compound; system; functional; remark; result
La in place of Zr paired with a vacancy of O at the 180° domain wall on (100) in polar orthorhombic (Pca21) ZrO2; with the tetragonal pattern reversed and the polar layers in register, charge +1, defect at (0, 0, 0) and (0.25, -0.25, 0.25) of the non-polar parent's cell, 3-fold O site, one defect per 51 Å² of wall, wall moving with oxygen crossing the cation plane; LDA on r2SCAN+rVV10 geometries; not checked against measurements; barrier to domain-wall motion in the defect-free reference, same wall area 0.103 eV
an isolated pair of neutral Sr and Re atoms; lowest electronic state found; scalar-relativistic r2SCAN; -; "energy of the next electron configuration found above the lowest at 1.8 Å separation 0.02 eV; energy of the next electron configuration found above the lowest at 2 Å separation 0.86 eV; energy of the next electron configuration found above the lowest at 2.2 Å separation 0.68 eV; energy of the next electron configuration found above the lowest at 2.4 Å separation 0.47 eV; energy of the next electron configuration found above the lowest at 2.6 Å separation 0.18 eV"
perovskite superlattice with SrTiO₃ and CaHfO₃ layered parallel to the (111) plane; 3 and 1 cation planes in turn, stress-free, space group R3, pseudocubic axes a ≤ b ≤ c, single domain at 0 K and fixed strain; LDA; "the same calculation in r2SCAN+rVV10 missed its lab check; the cell is polar, so this may be a frozen ferroelectric's response; omits the quantum motion that keeps real SrTiO3 non-polar"; "average static permittivity ⟨ε_s⟩ 62.3; out-of-plane static relative permittivity 62.1; static dielectric constant along a 61.9; b-axis static k value 62.2; zero-frequency relative permittivity for E ∥ c 62.7"
amorphous SiO₂ with 4.1 OH per 100 Å² of surface; "reaction Hthd → thd* + H* (by O-H scission, opening one of the surface's Si-O bonds; Hthd = 2,2,6,6-tetramethyl-3,5-heptanedione (enol)), 1.45 nm² periodic slab, gas held at 10 Pa"; transition-state theory on optB88-vdW//r2SCAN+rVV10; "r2SCAN+rVV10 missed its lab check on sticking probabilities; one patch of a glass that a learned potential made; the product can fall back, so it assumes a further step that takes 1 s; the slab has a lower form; with estimated vibrations"; "lg(r_net / s⁻¹) per site, competing pathways excluded, T = 150 °C -9.1; lg(r_net / s⁻¹) per site, competing pathways excluded, T = 250 °C -8.4; lg(r_net / s⁻¹) per site, competing pathways excluded, T = 350 °C -9.5; lg(r_net / s⁻¹) per site, competing pathways excluded, T = 450 °C -10.3"
cubic yttria; fluorine–fluorine defect pair (FO–FO), lowest-energy structure taken separately for each charge; r²SCAN; "the pair may not be bound; not checked against measurements"; "minimum principal component of the elastic dipole tensor, charge state +2, Fermi level at the valence band maximum (positive for expansion) 1.4 eV; intermediate principal value of the elastic dipole tensor (positive = expansive) for charge state +2, Fermi level at the VBM 3.0 eV; P_1 in the +2 charge state for E_F = E_v (elastic dipole principal values ordered P_1 ≥ P_2 ≥ P_3, positive for dilatation of the crystal) 3.3 eV"
gas-phase electron-impact dissociative ionization VBr + e⁻ → Br⁺ + V + 2e⁻; -; r2SCAN-D4//ωB97X-D3(BJ); "not checked against measurements; includes a large, rough spin-orbit shift; a ground state's spin is unsure"; 0 K thermochemical limit for the reaction 16.16 eV
perovskite superlattice with SrTiO₃ and CaTiO₃ layered parallel to the (111) plane; 2/2 cation-layer stacking, stress-free, P1̄ symmetry, a_pc ≤ b_pc ≤ c_pc; LDA; "the same calculation in r2SCAN+rVV10 missed its lab check; functionals disagree on whether it's polar; omits the quantum motion that keeps real SrTiO3 non-polar"; "soft phonon frequency for polarization along a 89 1/cm; soft-mode frequency along the b axis 84 1/cm; wavenumber of the soft transverse optical phonon polarised along c 84 1/cm; soft-mode fraction of the ionic dielectric constant along a 0.12; soft-mode share of the b-axis lattice permittivity 0.30; soft-mode share of the c-axis lattice permittivity 0.72"
isolated neutral Sc–Tl atom pair; b = 0 trajectory on the lowest electronic state found, as a function of relative translational energy; scalar-relativistic Hartree-Fock; not checked against measurements; "r_min at 300 eV 0.889 Å; r_min at 1000 eV 0.647 Å; r_min at 3000 eV 0.4574 Å"
O at the Σ3 (112) coherent twin (symmetric tilt about [11̄0]) in bcc Mo; interstitial dopant, areal concentration 8.22×10¹⁸ m⁻²; r²SCAN; -; "shortest O-Mo contact 2.08 Å; Bader charge on the oxygen solute -1.28 e; grain boundary expansion relative to the clean boundary, measured along the boundary normal 0.51 Å"
the gas-phase dissociation InH2(NEt2) → InH2 + NEt2; -; ωB97M-V//ωB97X-D3(BJ); not checked against measurements; 0 K bond dissociation energy 2.65 eV
fcc thallium; -; r²SCAN; the lattice has imaginary phonons at 295 K in one or more functionals; unit-cell edge length a 4.922 Å
PtO₃ → PtO₂ + O (gas phase); -; ωB97M-V//ωB97X-D3(BJ); not checked against measurements; 0 K bond dissociation energy 2.34 eV